DFT results

Within r2SCAN+rVV10, cubic Zr₈C₄N₃ (space group P4₃32, No. 212) is found to have an intermediate principal plasma energy normalized to the largest of 1, a solar absorptance of a flat surface of 45 %, a light transmittance τv of a layer of thickness 10 nm under daylight illumination of 47 %, a plasmonic figure of merit −ε′/ε″ at 1064 nm of 0.39, a reflectivity at 1064 nm of 68 % and a difference in reflectivity between polarization directions at a wavelength of 1064 nm of 0 points.
Within DFT (r2SCAN), rhombohedral Zr₃N (space group R-3c, No. 167) is found to have an intermediate principal plasma energy normalized to the largest of 0.75, a solar absorptance of a flat surface of 46 %, a light transmittance τv of a layer of thickness 10 nm under daylight illumination of 24 %, a plasmonic figure of merit −ε′/ε″ at 633 nm of 0.00, a reflectivity at 633 nm of 55 % and a difference in reflectivity between polarization directions at a wavelength of 633 nm of 11 points.
Within DFT (r2SCAN), L21 Co₂TiSn is found to have an intermediate principal plasma energy normalized to the largest of 1, a solar absorptance of a flat surface of 50 %, a light transmittance τv of a layer of thickness 200 nm under daylight illumination of 0.00 %, a plasmonic figure of merit −ε′/ε″ at 555 nm of 0.00, a reflectivity at 555 nm of 61 % and a difference in reflectivity between polarization directions at a wavelength of 555 nm of 0 points.
Within DFT (r2SCAN), trigonal Pt₃Bi₄Te₂ (space group P31m, No. 157) is found to have an intermediate principal plasma energy normalized to the largest of 1, a solar absorptance of a flat surface of 34 %, a light transmittance τv of a layer of thickness 10 nm under daylight illumination of 22 %, a plasmonic figure of merit −ε′/ε″ at 633 nm of 0.19, a reflectivity at 633 nm of 56 % and a difference in reflectivity between polarization directions at a wavelength of 633 nm of 4 points.
tetragonal BaPdSi₃ (space group I4mm, No. 107) was studied in DFT (r2SCAN), where its intermediate principal plasma energy normalized to the largest equals 1, its solar absorptance of a flat surface equals 43 %, its light transmittance τv of a layer of thickness 10 nm under daylight illumination equals 32 %, its plasmonic figure of merit −ε′/ε″ at 633 nm equals 0.00, its reflectivity at 633 nm equals 45 % and its difference in reflectivity between polarization directions at a wavelength of 633 nm equals 14 points.
Within DFT (r2SCAN), orthorhombic Ti₃TaN₂ (space group Cmcm, No. 63) is found to have an intermediate principal plasma energy normalized to the largest of 0.59, a solar absorptance of a flat surface of 45 %, a light transmittance τv of a layer of thickness 10 nm under daylight illumination of 23 %, a plasmonic figure of merit −ε′/ε″ at 633 nm of 0.00, a reflectivity at 633 nm of 53 % and a difference in reflectivity between polarization directions at a wavelength of 633 nm of 1 points.
hexagonal Sc₂ZnN (space group P6₃/mmc, No. 194) was studied in DFT (r2SCAN), where its intermediate principal plasma energy normalized to the largest equals 1, its solar absorptance of a flat surface equals 47 %, its light transmittance τv of a layer of thickness 10 nm under daylight illumination equals 51 %, its plasmonic figure of merit −ε′/ε″ at 633 nm equals 0.19, its reflectivity at 633 nm equals 44 % and its difference in reflectivity between polarization directions at a wavelength of 633 nm equals 5 points.
hexagonal Hf₃C₂As (space group P6₃/mmc, No. 194) was studied in DFT (r2SCAN), where its intermediate principal plasma energy normalized to the largest equals 1, its solar absorptance of a flat surface equals 49 %, its light transmittance τv of a layer of thickness 10 nm under daylight illumination equals 21 %, its plasmonic figure of merit −ε′/ε″ at 633 nm equals 0.00, its reflectivity at 633 nm equals 49 % and its difference in reflectivity between polarization directions at a wavelength of 633 nm equals 10 points.
AlB2-type MnB₂ was studied in DFT (r2SCAN), where its intermediate principal plasma energy normalized to the largest equals 0.99, its solar absorptance of a flat surface equals 46 %, its light transmittance τv of a layer of thickness 10 nm under daylight illumination equals 30 %, its plasmonic figure of merit −ε′/ε″ at 633 nm equals 0.00, its reflectivity at 633 nm equals 51 % and its difference in reflectivity between polarization directions at a wavelength of 633 nm equals 3 points.
orthorhombic ThFe₂Al₁₀ (space group Cmcm, No. 63) was studied in DFT (r2SCAN), where its intermediate principal plasma energy normalized to the largest equals 0.95, its solar absorptance of a flat surface equals 38 %, its light transmittance τv of a layer of thickness 10 nm under daylight illumination equals 11 %, its plasmonic figure of merit −ε′/ε″ at 532 nm equals 0.09, its reflectivity at 532 nm equals 63 % and its difference in reflectivity between polarization directions at a wavelength of 532 nm equals 6 points.
tetragonal La₂CuBi₄ (space group P-4m2, No. 115) was studied in DFT (r2SCAN), where its intermediate principal plasma energy normalized to the largest equals 1, its solar absorptance of a flat surface equals 44 %, its light transmittance τv of a layer of thickness 200 nm under daylight illumination equals 0.00 %, its plasmonic figure of merit −ε′/ε″ at 555 nm equals 0.00, its reflectivity at 555 nm equals 41 % and its difference in reflectivity between polarization directions at a wavelength of 555 nm equals 5 points.
Within DFT (r2SCAN), orthorhombic Dy₆Ni₂Si (space group Immm, No. 71) is found to have an intermediate principal plasma energy normalized to the largest of 0.92, a solar absorptance of a flat surface of 44 %, a light transmittance τv of a layer of thickness 10 nm under daylight illumination of 26 %, a plasmonic figure of merit −ε′/ε″ at 633 nm of 0.02, a reflectivity at 633 nm of 53 % and a difference in reflectivity between polarization directions at a wavelength of 633 nm of 11 points.
orthorhombic YGe₃ (space group Cmcm, No. 63) was studied in DFT (r2SCAN), where its intermediate principal plasma energy normalized to the largest equals 0.96, its solar absorptance of a flat surface equals 34 %, its light transmittance τv of a layer of thickness 10 nm under daylight illumination equals 26 %, its plasmonic figure of merit −ε′/ε″ at 250 nm equals 0.46, its reflectivity at 250 nm equals 52 % and its difference in reflectivity between polarization directions at a wavelength of 250 nm equals 9 points.
Within DFT (r2SCAN), tetragonal Al₈Se (space group I4/mmm, No. 139) is found to have an intermediate principal plasma energy normalized to the largest of 1, a solar absorptance of a flat surface of 10 %, a light transmittance τv of a layer of thickness 200 nm under daylight illumination of 0.00 %, a plasmonic figure of merit −ε′/ε″ at 555 nm of 2.73, a reflectivity at 555 nm of 91 % and a difference in reflectivity between polarization directions at a wavelength of 555 nm of 2 points.
Within DFT (r2SCAN), Ni6Zn2C (space group P4/mmm) is found to have an intermediate principal plasma energy normalized to the largest of 1, a solar absorptance of a flat surface of 36 %, a light transmittance τv of a layer of thickness 10 nm under daylight illumination of 29 %, a plasmonic figure of merit −ε′/ε″ at 633 nm of 0.39, a reflectivity at 633 nm of 61 % and a difference in reflectivity between polarization directions at a wavelength of 633 nm of 15 points.
Cu2HgSnTeSe3 (space group Cm) was studied in r2SCAN+rVV10 (remark: only rough, in a semimetal), where its intermediate principal plasma energy normalized to the largest equals 0.88.
cubic Ni₇Cu (space group Fm-3m, No. 225) was studied in DFT (r2SCAN), where its intermediate principal plasma energy normalized to the largest equals 1, its solar absorptance of a flat surface equals 27 %, its light transmittance τv of a layer of thickness 10 nm under daylight illumination equals 21 %, its plasmonic figure of merit −ε′/ε″ at 532 nm equals 0.61, its reflectivity at 532 nm equals 66 % and its difference in reflectivity between polarization directions at a wavelength of 532 nm equals 0 points.
Within DFT (r2SCAN), monoclinic Pd₁₃Te₂ (space group C2/m, No. 12) is found to have an intermediate principal plasma energy normalized to the largest of 0.93, a solar absorptance of a flat surface of 32 %, a light transmittance τv of a layer of thickness 10 nm under daylight illumination of 24 %, a plasmonic figure of merit −ε′/ε″ at 633 nm of 0.59, a reflectivity at 633 nm of 67 % and a difference in reflectivity between polarization directions at a wavelength of 633 nm of 2 points.